Computed values

(10-10) hexagonal Sc3Pd2In3 surface (P-62m, hexagonal), film thickness 12.8 Å | DFT (r2SCAN) | surface energy γ 1.5 J/m2
(100) tetragonal SrMg2PtGa surface (I4mm, tetragonal), film thickness 8.7 Å | HISS+SOC (remark: doubtful: it includes the strain energy of another functional's geometry) | surface energy γ 0.9 J/m2
(11-20) rhombohedral LaPd2Ga surface (R-3m, rhombohedral), film thickness 13.1 Å | DFT (r2SCAN) | surface energy γ 1.2 J/m2
Pd4Ag5 (I4/mmm), (001) surface, 6.0 Å film | DFT-PBEsol | surface energy γ 1.5 J/m2